First-principles data

Calculations on scandium cobalt telluride (Sc$_6$CoTe$_2$) (P$\bar{6}$2m) (uniaxial strain ∥ [0001]: -1.5%) with DFT-PBEsol yield a volume of 20.7 Å³ per atom.